[r2SCAN] MnCo5Al2 (space group P4/mmm), (112) surface: E_vac − E_F = 4.73 eV
[r2SCAN] Al4NiZn(110) surface (space group I4_1/amd), without spin polarization: E_vac − E_F = 4.51 eV
[r2SCAN] SrCuBi (space group P63/mmc), (10-12) surface: E_vac − E_F = 3.43 eV
[r2SCAN] SbSeTh(111) surface (space group P4/nmm): E_vac − E_F = 3.24 eV
[r2SCAN] face-centered cubic lanthanum(110) surface: E_vac − E_F = 2.93 eV; vs experiment: La (P63/mmc): work function = 3.3 eV (value at 0 K)
[r2SCAN+rVV10] ordered Ga0.5Al0.5O(0001) surface (space group R-3m): E_vac − E_F = 4.25 eV
[r2SCAN+rVV10] half-Heusler AuMgSn(100) surface: E_vac − E_F = 4.34 eV
[r2SCAN] Al3Gd(10-10) surface (space group P6_3/mmc): E_vac − E_F = 3.24 eV